{"compound": "InGaZnO₄ in the amorphous phase", "system": "O atom (bonded to 2 In and 2 Zn; 3.42 Å from the defect) at an O vacancy holding one H (charge +1; as H on metal; the missing O was bonded to 2 In and 1 Ga; nearest metals Ga at 1.9 Å, In at 2.1 Å, In at 2.7 Å, In at 3.5 Å and In at 3.6 Å)", "method": "HSE06 on r2SCAN geometries", "remark": "such values missed their lab check; a learned potential made the glass", "electric quadrupole coupling constant C_Q of the O-17 nucleus [MHz]": -3.59}